Formula; Symmetry; Case; Theory; Result
Mn5O8; R-3m; double counting: following, kelvin: 600; PBEsol+DMFT at 600 K, paramagnetic; "maximum persistent local magnetic moment along one axis in the paramagnetic state (DMFT) 4.8 Bohr magnetons; largest equal-time local moment ⟨m_z²⟩^(1/2) from dynamical mean-field theory (DMFT) 4.81 Bohr magnetons"
rhombohedral NiF3; #148; double counting: following, kelvin: 600; PBEsol+DMFT at 600 K, paramagnetic; maximum persistent local magnetic moment along one axis in the paramagnetic state (DMFT) 3.7 Bohr magnetons
triclinic Li2CrO3; #2; double counting: fixed, kelvin: 600; PBEsol+DMFT at 600 K with a fixed double counting, paramagnetic; "maximum persistent local magnetic moment along one axis in the paramagnetic state (DMFT) 1.9 Bohr magnetons; largest equal-time local moment ⟨m_z²⟩^(1/2) from dynamical mean-field theory (DMFT) 2.33 Bohr magnetons"
monoclinic CoB2O4; #15; double counting: following, kelvin: 1200; PBEsol+DMFT at 1200 K, paramagnetic; "maximum persistent local magnetic moment along one axis in the paramagnetic state (DMFT) 2.9 Bohr magnetons; largest equal-time local moment ⟨m_z²⟩^(1/2) from dynamical mean-field theory (DMFT) 2.91 Bohr magnetons"
tetragonal HgBeCrF4; #85; double counting: following, kelvin: 600; PBEsol+DMFT at 600 K, paramagnetic; "maximum persistent local magnetic moment along one axis in the paramagnetic state (DMFT) 3.8 Bohr magnetons; largest equal-time local moment ⟨m_z²⟩^(1/2) from dynamical mean-field theory (DMFT) 3.87 Bohr magnetons"
tetragonal SrCoCl4; #88; double counting: following, kelvin: 600; PBEsol+DMFT at 600 K, paramagnetic; "maximum persistent local magnetic moment along one axis in the paramagnetic state (DMFT) 2.9 Bohr magnetons; largest equal-time local moment ⟨m_z²⟩^(1/2) from dynamical mean-field theory (DMFT) 2.90 Bohr magnetons"
orthorhombic Rb2CrCl4; #64; double counting: following, kelvin: 600; PBEsol+DMFT at 600 K, paramagnetic; "maximum persistent local magnetic moment along one axis in the paramagnetic state (DMFT) 3.9 Bohr magnetons; largest equal-time local moment ⟨m_z²⟩^(1/2) from dynamical mean-field theory (DMFT) 3.99 Bohr magnetons"
tetragonal BaLaAgCuO4; #99; double counting: following, kelvin: 600; PBEsol+DMFT at 600 K, paramagnetic; "maximum persistent local magnetic moment along one axis in the paramagnetic state (DMFT) 0.7 Bohr magnetons; largest equal-time local moment ⟨m_z²⟩^(1/2) from dynamical mean-field theory (DMFT) 0.90 Bohr magnetons"
tetragonal Ba3Co2O6; #139; double counting: fixed, kelvin: 600; PBEsol+DMFT at 600 K with a fixed double counting, paramagnetic; "maximum persistent local magnetic moment along one axis in the paramagnetic state (DMFT) 2.3 Bohr magnetons; largest equal-time local moment ⟨m_z²⟩^(1/2) from dynamical mean-field theory (DMFT) 2.53 Bohr magnetons"
hexagonal BaCoSiO4; #173; double counting: following, kelvin: 1200; PBEsol+DMFT at 1200 K, paramagnetic; "maximum persistent local magnetic moment along one axis in the paramagnetic state (DMFT) 2.9 Bohr magnetons; largest equal-time local moment ⟨m_z²⟩^(1/2) from dynamical mean-field theory (DMFT) 2.89 Bohr magnetons"
CoNbBr6; C2; double counting: fixed, kelvin: 600; PBEsol+DMFT at 600 K with a fixed double counting, paramagnetic; "maximum persistent local magnetic moment along one axis in the paramagnetic state (DMFT) 2.2 Bohr magnetons; largest equal-time local moment ⟨m_z²⟩^(1/2) from dynamical mean-field theory (DMFT) 2.26 Bohr magnetons"
orthorhombic CsFeSnS3; #42; double counting: fixed, kelvin: 600; PBEsol+DMFT at 600 K with a fixed double counting, paramagnetic; "maximum persistent local magnetic moment along one axis in the paramagnetic state (DMFT) 2.6 Bohr magnetons; largest equal-time local moment ⟨m_z²⟩^(1/2) from dynamical mean-field theory (DMFT) 2.91 Bohr magnetons"
rhombohedral MnTcBr6; #148; double counting: fixed, kelvin: 600; PBEsol+DMFT at 600 K with a fixed double counting, paramagnetic; "maximum persistent local magnetic moment along one axis in the paramagnetic state (DMFT) 4.6 Bohr magnetons; largest equal-time local moment ⟨m_z²⟩^(1/2) from dynamical mean-field theory (DMFT) 4.66 Bohr magnetons"
CaMn2Cl6; C2/m; double counting: following, kelvin: 600; PBEsol+DMFT at 600 K, paramagnetic; "maximum persistent local magnetic moment along one axis in the paramagnetic state (DMFT) 4.9 Bohr magnetons; largest equal-time local moment ⟨m_z²⟩^(1/2) from dynamical mean-field theory (DMFT) 4.87 Bohr magnetons"
cubic Li6PdI8; #225; double counting: following, kelvin: 600; PBEsol+DMFT at 600 K, paramagnetic; "maximum persistent local magnetic moment along one axis in the paramagnetic state (DMFT) 0.7 Bohr magnetons; largest equal-time local moment ⟨m_z²⟩^(1/2) from dynamical mean-field theory (DMFT) 1.04 Bohr magnetons"
orthorhombic FeMoO4; #65; double counting: following, kelvin: 600; PBEsol+DMFT at 600 K, paramagnetic; "maximum persistent local magnetic moment along one axis in the paramagnetic state (DMFT) 4.6 Bohr magnetons; largest equal-time local moment ⟨m_z²⟩^(1/2) from dynamical mean-field theory (DMFT) 4.68 Bohr magnetons"
trigonal Cs2NbVBr6; #164; double counting: following, kelvin: 600; PBEsol+DMFT at 600 K, paramagnetic; "maximum persistent local magnetic moment along one axis in the paramagnetic state (DMFT) 2.8 Bohr magnetons; largest equal-time local moment ⟨m_z²⟩^(1/2) from dynamical mean-field theory (DMFT) 2.95 Bohr magnetons"
AlCr(BO3)2; R-3; double counting: following, kelvin: 1200; PBEsol+DMFT at 1200 K, paramagnetic; "maximum persistent local magnetic moment along one axis in the paramagnetic state (DMFT) 3.0 Bohr magnetons; largest equal-time local moment ⟨m_z²⟩^(1/2) from dynamical mean-field theory (DMFT) 3.11 Bohr magnetons"
monoclinic MnTiI5; #12; double counting: following, kelvin: 600; PBEsol+DMFT at 600 K, paramagnetic; "maximum persistent local magnetic moment along one axis in the paramagnetic state (DMFT) 4.8 Bohr magnetons; largest equal-time local moment ⟨m_z²⟩^(1/2) from dynamical mean-field theory (DMFT) 4.86 Bohr magnetons"